First-principles data

## AgAlSiTe4 (space group #82)
r2SCAN with spin–orbit coupling results
intrinsic carrier density at 600 K: 4.1e+14 cm^-3
intrinsic carrier density at 900 K: 4.6e+16 cm^-3

## TaPtAl (space group #216)
r2SCAN with spin–orbit coupling results
remark: The undoped crystal's own electrons and holes change the coefficient by 10 μV/K or more up to 10¹⁸ per cm³ at 600 K and up to 10¹⁹ at 900 K, and the second set's often at heavier doping and lower temperature too. Those values hang on the gap, and on giving electrons and holes the same relaxation time. HSE06 gives these bands a gap of 1.12 eV
intrinsic carrier density at 600 K: 8.2e+16 cm^-3
intrinsic carrier density at 900 K: 1.6e+18 cm^-3

## PbSb2Te4 (space group #166)
r2SCAN with spin–orbit coupling results
remark: The undoped crystal's own electrons and holes change the coefficient by 10 μV/K or more up to 10¹⁸ per cm³ at 300 K, up to 10¹⁹ at 600 K and up to 10²⁰ at 900 K, and the second set's often at heavier doping and lower temperature too. Those values hang on the gap, and on giving electrons and holes the same relaxation time. r2SCAN usually makes a gap too narrow. HSE06 gives these bands a gap of 0.12 eV
intrinsic carrier density at 300 K: 3.6e+17 cm^-3
intrinsic carrier density at 600 K: 4e+18 cm^-3
intrinsic carrier density at 900 K: 1.6e+19 cm^-3

## Zn2In2S5 (space group #160)
r2SCAN with spin–orbit coupling results
remark: The undoped crystal's own electrons and holes change the coefficient by 10 μV/K or more up to 10¹⁹ per cm³ at 600 K and up to 10¹⁹ at 900 K, and the second set's often at heavier doping and lower temperature too. Those values, of which some even have their sign reversed, hang on the gap, and on giving electrons and holes the same relaxation time. r2SCAN usually makes a gap too narrow. HSE06 gives these bands a gap of 0.85 eV
intrinsic carrier density at 300 K: 8.3e+15 cm^-3
intrinsic carrier density at 600 K: 8.1e+17 cm^-3
intrinsic carrier density at 900 K: 4.9e+18 cm^-3

## eta-Nb3Cr3C
HSE06 with spin–orbit coupling results
intrinsic carrier density at 300 K: 8.3e+19 cm^-3
intrinsic carrier density at 600 K: 2.4e+20 cm^-3
intrinsic carrier density at 900 K: 5.2e+20 cm^-3

## MgCdO2 (space group #8)
r2SCAN with spin–orbit coupling results
intrinsic carrier density at 900 K: 1.4e+16 cm^-3

## RuMo2Se4 (space group #2)
r2SCAN with spin–orbit coupling results
remark: The undoped crystal's own electrons and holes change the coefficient by 10 μV/K or more up to 10¹⁸ per cm³ at 600 K and up to 10¹⁹ at 900 K, and the second set's often at heavier doping and lower temperature too. Those values, of which some even have their sign reversed, hang on the gap, and on giving electrons and holes the same relaxation time. r2SCAN usually makes a gap too narrow. HSE06 gives these bands a gap of 0.85 eV
intrinsic carrier density at 300 K: 8e+14 cm^-3
intrinsic carrier density at 600 K: 5.5e+17 cm^-3
intrinsic carrier density at 900 K: 7.6e+18 cm^-3

## ZrGeTe4 (space group #36)
r2SCAN with spin–orbit coupling results
remark: The undoped crystal's own electrons and holes change the coefficient by 10 μV/K or more up to 10¹⁹ per cm³ at 600 K and up to 10¹⁹ at 900 K, and the second set's often at heavier doping and lower temperature too. Those values, of which some even have their sign reversed, hang on the gap, and on giving electrons and holes the same relaxation time. r2SCAN usually makes a gap too narrow. HSE06 gives these bands a gap of 0.62 eV
intrinsic carrier density at 300 K: 6.4e+15 cm^-3
intrinsic carrier density at 600 K: 1e+18 cm^-3
intrinsic carrier density at 900 K: 8.5e+18 cm^-3

## IrPTe (space group #198)
HSE06 with spin–orbit coupling results
intrinsic carrier density at 900 K: 1.2e+16 cm^-3

## InAl3As4 (space group #215)
r2SCAN with spin–orbit coupling results
intrinsic carrier density at 900 K: 1.7e+15 cm^-3

## Ba2Ca2Bi2Se (space group I4/mmm)
r2SCAN with spin–orbit coupling results
remark: The undoped crystal's own electrons and holes change the coefficient by 10 μV/K or more up to 10¹⁸ per cm³ at 600 K and up to 10¹⁹ at 900 K, and the second set's often at heavier doping and lower temperature too. Those values hang on the gap, and on giving electrons and holes the same relaxation time. r2SCAN usually makes a gap too narrow. HSE06 gives these bands a gap of 0.45 eV
intrinsic carrier density at 300 K: 9.7e+15 cm^-3
intrinsic carrier density at 600 K: 8.8e+17 cm^-3
intrinsic carrier density at 900 K: 5.6e+18 cm^-3

## Rb5InPb8 (space group R-3m)
HSE06 with spin–orbit coupling results
intrinsic carrier density at 300 K: 2.6e+15 cm^-3
intrinsic carrier density at 600 K: 1.2e+18 cm^-3
intrinsic carrier density at 900 K: 1.2e+19 cm^-3